DFT results

Task: estimate the DFT (PBEsol) result for Mg2Se3TeZn2 [Pm].
Answer: static dielectric constant 9.2

Q: What does DFT (PBEsol) give for Ge5N8Si [F-43m]?
A: The static dielectric constant is 15.8.

Task: estimate the r2SCAN meta-GGA result for Ba4O12PbZr3 [Im-3m].
Answer: static dielectric constant 45.9

Q: What does DFT (PBEsol) give for Tl2SrPbBr6 [R3]?
A: The static dielectric constant is 11.4.

Task: estimate the r2SCAN meta-GGA result for RbNaMgO2 [C2/c] (at 20 GPa).
Answer: static dielectric constant 7.3

Task: estimate the DFT (PBEsol) result for KMg2RbSb2 [P4mm] (remark: doubtful).
Answer: static dielectric constant 12.5

Q: What does DFT (PBEsol) give for BaPbSSe [R3m]?
A: The static dielectric constant is 29.0.

Q: What does DFT (PBEsol) give for Pb5SrTe6 [C2/m] (1.5 GPa) (remark: doubtful)?
A: The static dielectric constant is 74.2.

Q: What does r2SCAN meta-GGA give for LaTlSeTe [R3m]?
A: The static dielectric constant is 19.9.

Q: What does r2SCAN meta-GGA give for Mg4Zn2Te3S3 [P1]?
A: The static dielectric constant is 8.2.

Task: estimate the r2SCAN meta-GGA result for LiTiRhPb [F-43m] (+1% uniaxial strain along [001], other dimensions held).
Answer: static dielectric constant 35.9

Q: What does DFT (PBEsol) give for SbP3 [R3] (remark: doubtful)?
A: The static dielectric constant is 33.8.